{"formula": "C1 Ge1 Si2", "sg": "I4̄2d", "case": "-1.5% (100) biaxial strain", "xc": "PET-OMat-S (machine-learned potential)", "ΔE vs. the undeformed cell [meV/atom]": 5.265, "average in-plane stress (σxx + σyy)/2 (tensile > 0) [GPa]": -3.775}